Simulation summary

Cu5SbAs2Se8 (P1, #1) (pair in the close arrangement) was studied in PET-OMAD-S (machine-learned potential), where its pair interaction energy E_int (negative values indicate attraction) equals -0.843 eV.

The (10-10) surface of K2NaBi (P63/mmc, #194) (film 4.9 angstroms in thickness) was studied in r²SCAN+SOC (remark: doubtful: it includes the strain energy of another functional's geometry), where its γ_surf equals 0.28 J/m2.

A neutral Mo-site vacancy (site 6 of 6) in TiNbMo14 (Cmmm, #65) (calculated in a cell of 32 atoms) was studied in r²SCAN+SOC, where its D(E) averaged from about 0.4 eV below to about 0.4 eV above E_F equals 0.603 states/eV per atom.

Within PET-OMAD-S (machine-learned potential), PdIn (C2/m) is found to have a V/N of 18.3 Å^3/atom.

An Y substitutional on Ba in BaMn2As2 (I4/mmm, #139) (1 in every 5 substituted) was studied in PBEsol, where its D(E) averaged from about 0.4 eV below to about 0.4 eV above E_F equals 0.697 states/eV per atom, its net spin magnetic moment per cell equals 0.000 μ_B and its maximum local spin moment equals 3.275 μ_B.

Within N12-SX, a 2D sheet of ordered HfSe1.25Te0.75 (Pm, #6) (2-layer slab) (remark: doubtful: this k-mesh is coarse for a metal) is found to have an electron affinity (EA) of 4.71 eV.

Within r²SCAN+D3(BJ)-ATM, CdHgZn2Te4 (P-4m2) (remark: doubtful) is found to have a mean high-frequency relative permittivity of 8.883 and a n_avg (long-wavelength limit, mean over directions) of 2.981.

Within PBEsol, the (0 1 0) surface of CaLa2Pt2PdSn3 (Amm2, #38) (film 13.1 angstroms in thickness) is found to have a D(E) averaged from about 0.2 eV below to about 0.2 eV above E_F of 0.497 states/eV per atom.

LiO2 (Pa-3, #205) was studied in r²SCAN+rVV10 (remark: doubtful: the cells may be in different spin or electronic states, so their differences needn't come from the stated change), where its calculated bandgap equals 0.00 eV.

Within HSE06, the (0 1 0) surface of Ca3Pt4Si2 (C2/m, #12) (film 4.2 angstroms in thickness) (remark: doubtful: it includes the strain energy of another functional's geometry) is found to have a γ_surf of 1.06 J/m2.

Within rev-vdW-DF2, a Nb substitutional on Ta in Ta4Mo5 (I4/mmm, #139) (1 in every 12 substituted) is found to have a D(E) averaged from about 0.4 eV below to about 0.4 eV above E_F of 0.683 states/eV per atom.

Within MACE-MPA-0 (machine-learned potential), a Cd substitutional on Al (site 2 of 4) in kyanite (Al2SiO5) (1 in every 8 substituted) is found to have an energy of substitution of 6.92 eV.

The (0 0 1) surface of ordered Cd0.5Hg0.5Te (Pnma, #62) (film 6.0 angstroms in thickness) was studied in r2SCAN, where its electron affinity (EA) equals 4.03 eV.

Within HSE06, the (1 0 0) surface of Ta2AuAl (I4/mmm, #139) (film 7.8 angstroms in thickness) is found to have a calculated bandgap of 0.00 eV.

The (1 1 1) surface of L12 AgCu3 (film 8.6 angstroms in thickness) was studied in r²SCAN+rVV10, where its calculated bandgap equals 0.00 eV.

Within HSE06, Hf4Ti4Ni3Pd (Pm, #6) (remark: doubtful: it includes the strain energy of another functional's geometry) is found to have a mixing energy relative to HfTiNi and HfTiPd in the Pnma structure of 3.716 meV per atom.

A neutral C-site vacancy (next to 2 Si and 2 Ti) in TiSiC2 (P-4m2, #115) (calculated in a cell of 32 atoms) was studied in HSE06, where its calculated occupied-unoccupied gap equals 0.000 eV and its maximum local spin moment equals 0.000 μ_B.

Within optB88-vdW, the (1 1 0) surface of MoRh3Zn2 (P4/mmm, #123) (film 8.0 angstroms in thickness) is found to have a work function φ of 4.55 eV.

CrMn2Ga (P4/mmm, #123) was studied in PBEsol (remark: doubtful), where its C12 equals 149.1 GPa, its C13 equals 183.6 GPa, its C33 equals 309.1 GPa, its C44 equals 102.8 GPa, its maximum local spin moment equals 0.654 μ_B and its polycrystalline Poisson's ratio ν (Hill average) equals 0.313.

A Mn substitutional on Sn in D019 Ti3Sn (P63/mmc, #194) (x_Mn = 25%) was studied in PBEsol+DMFT, where its largest local d moment surviving at long times in the paramagnet equals 3.469 μ_B and its instantaneous d-shell moment (maximum over sites) equals 3.645 μ_B.

The (10-10) surface of La3Pd2NiSn3 (P-62m, #189) (film 13.1 angstroms in thickness) was studied in optPBE-vdW, where its D(E) averaged from about 0.2 eV below to about 0.2 eV above E_F equals 0.544 states/eV per atom.

Pt4Cu5 (I4/mmm, #139) was studied in MEAM (force field), where its lowest q = 0 optical phonon frequency ν_opt (minus sign if imaginary) equals 74.78 1/cm.

Within HSE06, the (1 1 0) surface of NbIr5Ga4 (P4/mmm, #123) (film 8.3 angstroms in thickness) (remark: doubtful) is found to have a D(E) averaged from about 0.2 eV below to about 0.2 eV above E_F of 0.444 states/eV per atom.

Pt substituting for Ta (site 1 of 2) in 6R-TaS2 (R3m) (1 in 8) was studied in LDA, where its D(E) averaged from about 0.4 eV below to about 0.4 eV above E_F equals 0.529 states/eV per atom.